Computed values

Calculations on Sc4AlInN6 in Cmmm with MACE-MPA-0 (machine-learned potential) (remark: doubtful: the cell and its end members may not have kept one structure) yield a ΔE_mix vs. I4/mmm Sc2InN3 and I4/mmm Sc2AlN3 of 16.24 meV per atom.